Si(111), with one H on each top Si atom, etch step (*Si)3SiF + HCl(g) → (*Si)2SiClF + *SiH (HCl breaking the Si-Si back bond), 1.15 nm² cell; transition-state theory on ωB97M-V//r2SCAN+rVV10 with a CCSD(T) cluster correction (remark: r2SCAN+rVV10 missed its lab check on barriers); log10 r (r in s⁻¹ per free site) from the gas phase at 1 Torr, 25 °C: -28.3; log10 r (r in s⁻¹ per free site) from the gas phase at 1 Torr, 250 °C: -14.9; log10 r (r in s⁻¹ per free site) from the gas phase at 1 Torr, 600 °C: -7.6; log10 of the surface reaction rate constant in s⁻¹ at 25 °C, from the adsorbed state: -22.1; log10 of the surface reaction rate constant in s⁻¹ at 250 °C, from the adsorbed state: -7.5